VRuCoSi₃ (space group R3m, #160), -1% (0001) biaxial strain | HISS | DOS near EF (about ±0.2 eV) 0.325 states/eV per atom | energy relative to the unstrained structure 3.035 meV/atom | mean biaxial stress (tension positive) -3.621 GPa
LiCu₂BiS₄ (space group I4̄2m, #121), -1.5% (001) biaxial strain | LDA | DOS near EF (about ±0.2 eV) 0.467 states/eV per atom
Pd₃Si (space group Pm3̄m, #221) | PBEsol | DOS near EF (about ±0.2 eV) 0.294 states/eV per atom | avg. Fermi velocity vF 2.354 10⁵ m/s | Voigt–Reuss–Hill shear modulus 74.99 GPa | polycrystalline Young's modulus (Hill) 200.6 GPa | stiffness matrix element C11 277.4 GPa | stiffness matrix element C12 170.4 GPa
A15 Ta₃Sn | HSE12s | DOS near EF (about ±0.2 eV) 0.885 states/eV per atom
IrPt₇ (space group Fm3̄m, #225) | HSE03 | DOS near EF (about ±0.2 eV) 1.312 states/eV per atom
Ru₃Zn (space group P4/mmm, #123), lattice fixed to that of Co₃Zn | LDA | DOS near EF (about ±0.2 eV) 0.861 states/eV per atom | avg. Fermi velocity vF 4.858 10⁵ m/s
CsCo2P2 (space group I4/mmm), +0.8% uniaxial strain along [001] | GAM | DOS near EF (about ±0.2 eV) 0.646 states/eV per atom | energy relative to the unstrained structure 0.155 meV/atom | uniaxial stress (+ tensile, − compressive) 0.522 GPa
YRhC2 (space group Amm2), +2% uniaxial strain along [010], other dimensions held | r2SCAN | DOS near EF (about ±0.2 eV) 0.179 states/eV per atom | energy relative to the unstrained structure 5.711 meV/atom | uniaxial stress (+ tensile, − compressive) 6.739 GPa
Ti₂MoB₆ (space group P6/mmm, #191) | PBEsol | DOS near EF (about ±0.2 eV) 0.332 states/eV per atom | Voigt–Reuss–Hill shear modulus 244.5 GPa | polycrystalline Young's modulus (Hill) 571.4 GPa | stiffness matrix element C11 659.0 GPa | stiffness matrix element C12 106.0 GPa | stiffness matrix element C13 151.0 GPa
BaAl₂C₂ (space group P3̄m1, #164), lattice fixed to that of SrAl₂C₂ | r2SCAN+D3(BJ) | DOS near EF (about ±0.2 eV) 0.143 states/eV per atom
Nb3W2Mo4 (space group P-3m1) | WC (remark: doubtful) | DOS near EF (about ±0.2 eV) 0.554 states/eV per atom
LaCuZnGa₂ (space group I4̄m2, #119) | vdW-DF3-opt1 | DOS near EF (about ±0.2 eV) 0.388 states/eV per atom
AlCo₂Ni (space group P4/mmm, #123) | WC | DOS near EF (about ±0.2 eV) 1.183 states/eV per atom | avg. Fermi velocity vF 1.887 10⁵ m/s | spin polarization ratio near the Fermi energy -73.19 % | highest spin magnetic moment among all atomic sites 1.357 Bohr magnetons
MoRu₂Si (space group P4/mmm, #123) | rev-vdW-DF2 | DOS near EF (about ±0.2 eV) 0.599 states/eV per atom | avg. Fermi velocity vF 5.168 10⁵ m/s
Ta5Ge (space group Cmmm) | HSE06 | DOS near EF (about ±0.2 eV) 0.468 states/eV per atom
Ca₂AuMg (space group P4/mmm, #123) | HSE06 | DOS near EF (about ±0.2 eV) 0.641 states/eV per atom | avg. Fermi velocity vF 6.095 10⁵ m/s
TaNbW₃ (space group I4mm, #107) | HSE06 | DOS near EF (about ±0.2 eV) 0.471 states/eV per atom
AgAl₂O₃I (space group Cm, #8) | r2SCAN+D4 | DOS near EF (about ±0.2 eV) 0.044 states/eV per atom
NbCoSi₂ (space group P4/nmm, #129) | HSE12s | DOS near EF (about ±0.2 eV) 0.277 states/eV per atom
MgNb2Ir3 (space group P4/mmm) | PBEsol | DOS near EF (about ±0.2 eV) 0.792 states/eV per atom | Voigt–Reuss–Hill shear modulus 91.13 GPa | polycrystalline Young's modulus (Hill) 238.5 GPa | stiffness matrix element C11 315.8 GPa | stiffness matrix element C12 154.8 GPa | stiffness matrix element C13 162.4 GPa
fct FePt | GW (G0W0 from PBEsol) | DOS near EF (about ±0.2 eV) 0.702 states/eV per atom | spin polarization ratio near the Fermi energy -53.13 %
NbWAu₂ (space group Pmmm, #47), lattice fixed to that of NbWIr₂ | SCAN | DOS near EF (about ±0.2 eV) 0.799 states/eV per atom | avg. Fermi velocity vF 4.051 10⁵ m/s
CaSc₂Pd₃ (space group P4/mmm, #123) | LDA | DOS near EF (about ±0.2 eV) 0.590 states/eV per atom
YTiCu₂ (space group P4/mmm, #123), lattice fixed to that of YTiRu₂ | r2SCAN | DOS near EF (about ±0.2 eV) 0.861 states/eV per atom | avg. Fermi velocity vF 2.959 10⁵ m/s | spin polarization ratio near the Fermi energy 35.74 % | highest spin magnetic moment among all atomic sites 0.477 Bohr magnetons | Drude ħω_p (rms average over x, y and z) 4.116 eV | ωp (basal plane) 4.468 eV
Sc₂NiAs (space group Amm2, #38), -1% (001) biaxial strain | HSE06 | DOS near EF (about ±0.2 eV) 0.364 states/eV per atom | avg. Fermi velocity vF 4.178 10⁵ m/s | energy relative to the unstrained structure 2.352 meV/atom | mean biaxial stress (tension positive) -2.205 GPa
ScMnCo₄ (space group F4̄3m, #216), lattice fixed to that of YMnCo₄ | r2SCAN | DOS near EF (about ±0.2 eV) 1.003 states/eV per atom | spin polarization ratio near the Fermi energy -67.81 % | highest spin magnetic moment among all atomic sites 3.974 Bohr magnetons
Zr₃TiO (space group Pm3̄m, #221) | r2SCAN | DOS near EF (about ±0.2 eV) 0.787 states/eV per atom
MoRu₃Co₂ (space group P6̄m2, #187) | PBEsol+SOC | DOS near EF (about ±0.2 eV) 1.121 states/eV per atom | highest spin magnetic moment among all atomic sites 1.154 Bohr magnetons | largest absolute orbital contribution to an atom's magnetic moment 0.068 Bohr magnetons
Pd₄PtAg₄ (space group I4/mmm, #139), -2% [001] uniaxial strain | r2SCAN | DOS near EF (about ±0.2 eV) 0.451 states/eV per atom | energy relative to the unstrained structure 1.111 meV/atom | uniaxial stress (+ tensile, − compressive) -1.196 GPa
L12 TiPt₃ | SCAN | DOS near EF (about ±0.2 eV) 0.366 states/eV per atom | avg. Fermi velocity vF 2.928 10⁵ m/s
In₂B₃P₂Sb₃ (space group Imm2, #44), lattice fixed to that of In₂B₃As₂Sb₃ | HSE06 | DOS near EF (about ±0.2 eV) 0.087 states/eV per atom
La₂NiAs₂ (space group I4/mmm, #139) | HSE06 | DOS near EF (about ±0.2 eV) 0.143 states/eV per atom | stiffness matrix element C11 121.5 GPa | stiffness matrix element C12 57.52 GPa | stiffness matrix element C13 2.34 GPa | stiffness matrix element C33 131.9 GPa | stiffness matrix element C44 -12.81 GPa